Formula; Case; Method; Remark; Near-Fermi-level density of states (DOS, window half-width ≈ 0.4 eV) [states/eV per atom]; Spin polarization near EF [%]; M_tot per cell [μB]; Maximum site-projected spin moment [μB]
ferrite (Fe); substitutional chromium, on 1 of 32 sublattice sites; PBE; doubtful; 0.863; 22.22; 67.34; 2.428